Computed values

formula; space group; case; lab value; theory; result
ZrNiSi4; P2/c; -; -; PW91; calculated VBM–CBM gap 0.00 eV
Fe2AsI; -; isolated sheet, +1% uniaxial strain in its plane, at right angles to a shortest lattice vector; -; PBE; magnetic moment 1.33 μB/atom
MoAg; Cmmm; +1% biaxial strain in the (100) plane; -; r2SCAN; calculated VBM–CBM gap 0.00 eV
trigonal tellurium; P3121; +1.5% shear strain between [1-100] and [11-20]; -; LDA; lowest zone-centre optic mode frequency (negative when imaginary) 78.51 cm⁻¹
RuNbO4; Cmmm; on the lattice of VNbO4; -; PBEsol; magnetic moment 0.14 μB/atom
ordered Hf0.25Ti0.75O2; P2/m; -1.5% biaxial strain in the (001) plane; -; WC; calculated direct gap E_g,dir 2.098 eV
wurtzite indium antimonide; P63mc; +2.4% uniaxial strain along [1-100], other dimensions held; -; PBE; "strain energy E_s 3.944 meV per atom; uniaxial stress (tension positive) 1.459 GPa"
hafnium nitride; P63/mmc; -; HfN (NaCl type, Fm-3m): formation enthalpy -369.4 kJ/mol; PBEsol; heat of formation -1.85 eV atom⁻¹
HfCd2; Fd-3m; -; -; PBEsol; "ν_VRH 0.297; longitudinal sound velocity v_l (polycrystalline) 3.954 km s⁻¹; isotropic aggregate V_S 2.126 km s⁻¹; Debye temperature from elastic constants 259.6 K"
In7P5As2; R3m; +1.5% biaxial strain in the (0001) plane; -; PBE; calculated VBM–CBM gap 0.00 eV
W2MoSi6; C222; +1% biaxial strain in the (001) plane; -; PBE; "strain energy E_s 3.450 meV per atom; mean in-plane stress (negative in compression) 3.896 GPa"
Au6CSi2; P-62m; at 8 GPa; -; PBEsol; mean atomic volume 15.1 Å3/atom
Zr2NbN3; I4/mmm; +1% uniaxial strain along [001]; -; PBE; mean transverse strain ε_trans -0.156 %
layered lithium niobite; -; +1% biaxial strain in the (0001) plane; -; PBE; ε_s 16.7
LaAlTa2O8; C2; +2% biaxial strain in the (100) plane; -; PBE; "maximum first-shell Ta–neighbour separation r_max 2.076 angstrom; lattice strain perpendicular to the (100) planes -0.838 %"
BaAl2ZrO6; P4/mmm; -; -; r2SCAN; mean atomic volume 10.5 Å3/atom